First-principles data

We ran DFT (r2SCAN) on tetragonal Ni2AgAl3 (#123) and found that its B_0 is 143 GPa.

We ran DFT (r2SCAN) on SrYPd2In4 (Amm2) and found that its B_0 is 72 GPa.

When orthorhombic Ho3GaS6 (#36) is calculated with DFT (r2SCAN), the B_0 is 72 GPa.

We ran DFT (r2SCAN) on tetragonal SrAg8Zn4 (#139) and found that its B_0 is 86 GPa.

When tetragonal Ti2TaGe (#123) is calculated with DFT (r2SCAN), the B_0 is 150 GPa.

We ran DFT (r2SCAN) on BaAg4In2 (I4/mcm) and found that its B_0 is 63 GPa.

We ran DFT (r2SCAN) on orthorhombic Sc2Pd3Si2 (#55) and found that its B_0 is 147 GPa.

When orthorhombic La4Pd3Pt (#25) is calculated with DFT (r2SCAN), the B_0 is 75 GPa.

We ran r²SCAN+rVV10 on anti-Ruddlesden-Popper Ba4Sb2O (I4/mmm) and found that its B_0 is 40 GPa.

When Ba2Sr2Sb3 (C2/m) is calculated with r²SCAN+rVV10, the B_0 is 29 GPa.

When triclinic ZnGa3ON3 (#1) is calculated with DFT (r2SCAN), the B_0 is 175 GPa.

When tetragonal Ba4SbAsO (#107) is calculated with r²SCAN+rVV10, the B_0 is 39 GPa.